Computed values

Task: estimate the r²SCAN+rVV10 result for a Cu₅Sn₂Te₇(112) slab [C2, #5] (top layer Cu₅Sn, then Sn and, on the other side, top layer 5 Te, then 2 Te).
Answer: mean surface energy 0.50 J/m² and mean tensile surface stress averaged over directions 0.4 N/m